Computed values

crystal; space group; case; method; remark; result; experiment
Cs5AuBr4; I4/mmm; -; MACE-MPA-0 (machine-learned potential); -; mean atomic volume 49.2 Å3/atom; -
FePt2; -; (10-10) film, about 13 Å thick, with Ru for the outermost Fe; SOGGA; -; net spin moment 0.80 Bohr magnetons per atom; -
CaHOF; Pmn2_1; -; r²SCAN; -; mean atomic volume 12.1 Å3/atom; -
HfRhPdSn; F-43m; (110) surface, 4.6 Å film; HSE03; -; work function Φ 3.99 eV; -
Pd4AgO8; C2/m; (110) facet, thickness t = 5.2 Å; HSE12s; doubtful: it includes the strain energy of another functional's geometry; γ_surf 1.21 J m⁻²; -
Al5P3As2; Cm; -; mBEEF; doubtful: it includes the strain energy of another functional's geometry; formation energy per atom -0.73 eV per atom; -
ZnTa2O6; Imm2; (100) facet, thickness t = 8.4 Å; r2SCAN+rVV10; -; calculated direct band gap 3.784 eV; bulk ZnTa2O6 (Pbcn): band gap = 4.36 eV
Ti2Ta2Nb2C3; C2/m; -; PBEsol; -; near-Fermi-level density of states (DOS, window half-width ≈ 0.2 eV) 0.466 states/eV per atom; -
K6AsBi; P-6m2; (11-20) facet, thickness t = 8.9 Å; PET-OMat-S (machine-learned potential); -; γ_surf 0.20 J m⁻²; -
ScAgF4; P2_1/c; -; PBEsol; -; lowest optical phonon frequency at Γ (imaginary shown as negative) 21.70 1/cm; -
Mg2HfGa5; P-1; neutral Ga interstitial, 32-atom cell, from the pure elements; r²SCAN; doubtful; ΔEf 1.23 eV; -
SrCaLa2Ag2Te6; Pm; -; r²SCAN; -; "density 5.826 g/cm^3; mean NN distance 3.041 Å; a 9.235 Å; b 4.409 Å; cell length c 9.925 Å; interaxial angle β in the conventional cell 102.0 degrees"; -
RbFeSe2; C2/c; P substituting for Se, 1 in 16; r²SCAN; -; substitution energy E_sub 1.93 eV; -
Ge10Si5C; P1; neutral V_Si (site 1 of 5), 32-atom cell, chemical potentials of the pure elements; PBEsol; doubtful: it relaxed to a cell whose proportions differ from the given one's by over 8%; ΔEf 2.21 eV; -
NiSi2; Fm-3m; Co substituting for Si, 1 in 32; AM05; doubtful: it includes the strain energy of another functional's geometry; substitution energy E_sub -0.55 eV; -
ZrTiB4; P6/mmm; (11-20) surface, 9.3 Å film; HSE06; -; calculated energy gap 0.00 eV; -
Hf2SnSe5Te; Cm; -; r2SCAN+D3(BJ); -; "a 14.49 Å; b 3.819 Å; cell length c 9.152 Å"; -
Na2CdSiSe4; I-4; -; HSE06; -; "a 6.594 Å; cell length c 10.38 Å"; -
Mg7TiH16; Fm-3m; -; LAK; doubtful; spin polarisation of the electronic states near the Fermi level -43.41 %; -
KSnBr3; Cmcm; -; HISS; -; calculated energy gap 2.96 eV; -
Co2Pd2Ni3; R3m; Rh_Co (next to 6 Co, 3 Ni and 3 Pd), doped with 12.5% rhodium; r²SCAN; -; "a 2.592 Å; cell length c 44.04 Å; average bond length at the dopant site (12 nearest neighbors) 2.599 Å; change in average atomic volume 1.041 %"; -
Cd3SSe2; P6_3mc; -; HSE06; -; calculated energy gap 1.62 eV; -
ScPd4Ga2Al; R-3m; (10-10) facet, thickness t = 3.8 Å; HSE12; doubtful: it includes the strain energy of another functional's geometry; γ_surf 1.43 J m⁻²; -
Ti5In2Sn; I4/mmm; -; SevenNet-0 (machine-learned potential); -; lowest optical phonon frequency at Γ (imaginary shown as negative) 74.29 1/cm; -